According to DFT (r2SCAN), vacancy-mediated titanium diffusion on the cobalt sublattice in cobalt disilicide (space group Fm-3m) (fluorite-type) has a barrier to long-range migration in three dimensions of 3.00 eV and a highest transition-state energy among solute hops of 2.32 eV.